First-principles data

formula; symmetry; system; theory; remark; result; observed
Fe-Co-Ni-Pd compound FeCo2NiPd; P-1; P-1 site ordering, fraction of unlike pairs = 80%; WC; -; "electronic density of states near the Fermi level (within about 0.4 eV) 1.014 states/eV per atom; spin polarization P close to the Fermi level -60.46 %; largest local spin magnetic moment μ_spin 2.638 Bohr magnetons"; -
CoNi4Ru2Al4; P3m1; +0.75% shear strain between [11-20] and [1-100]; hybrid DFT (HSE06); -; "electronic density of states near the Fermi level (within about 0.4 eV) 0.278 states/eV per atom; spin polarization P close to the Fermi level -3.71 %; largest local spin magnetic moment μ_spin 1.598 Bohr magnetons"; -
Ir2NbVO8 (iridium niobium vanadium oxide); Pmmm; -; DFT (r2SCAN); doubtful: the cell isn't fully relaxed; "electronic density of states near the Fermi level (within about 0.4 eV) 0.391 states/eV per atom; spin polarization P close to the Fermi level 29.07 %; largest local spin magnetic moment μ_spin 1.021 Bohr magnetons"; -
Zr2TaMoGe2; Pmc21; -; OFR2; -; electronic density of states near the Fermi level (within about 0.4 eV) 0.329 states/eV per atom; -
CrTe; I-4m2; -; DFT (r2SCAN); not the ground state; "electronic density of states near the Fermi level (within about 0.4 eV) 0.363 states/eV per atom; largest local spin magnetic moment μ_spin 3.821 Bohr magnetons"; CrTe (NiAs type, P63/mmc): ordered moment 2.45 μB (for Cr)
SrCoPdO6 (strontium cobalt palladium oxide); P-31m; +2% axial strain in the [0001] direction; DFT (PBEsol); doubtful: a missing or small moment may come from starting with too little spin, or none; "electronic density of states near the Fermi level (within about 0.4 eV) 0.688 states/eV per atom; spin polarization P close to the Fermi level -19.93 %"; -
Au-Ag-Cu-Sn compound Au7AgCuSn3; Imm2; +1.2% axial strain in the [010] direction; DFT (PBEsol); -; "electronic density of states near the Fermi level (within about 0.4 eV) 0.306 states/eV per atom; ΔE vs. the undeformed cell 0.441 meV atom⁻¹; tension-positive uniaxial stress 0.600 GPa"; -
Nb-Mo compound Nb3Mo13; Amm2; biaxial ε∥ = -2.4%, (001) plane; DFT (PBEsol); -; "electronic density of states near the Fermi level (within about 0.4 eV) 0.555 states/eV per atom; ΔE vs. the undeformed cell 23.58 meV atom⁻¹; average in-plane stress (tensile positive) -10.75 GPa"; -
Hf-Co-Cu-Au compound Hf6Co4Cu5Au; Amm2; -2.4% axial strain in the [001] direction; optB88-vdW; -; electronic density of states near the Fermi level (within about 0.4 eV) 0.740 states/eV per atom; -
P8Te9; R-3m; -; EV93; -; electronic density of states near the Fermi level (within about 0.4 eV) 0.262 states/eV per atom; -
PtNi5Si6 (platinum nickel silicide); Pmm2; -; DFT (PBEsol); -; electronic density of states near the Fermi level (within about 0.4 eV) 0.279 states/eV per atom; -
BaPtBiO6 (barium platinum bismuth oxide); P-31m; -; TM; doubtful: the average over energy may be far from the value at the Fermi level itself, and can even change the other way; electronic density of states near the Fermi level (within about 0.4 eV) 0.333 states/eV per atom; -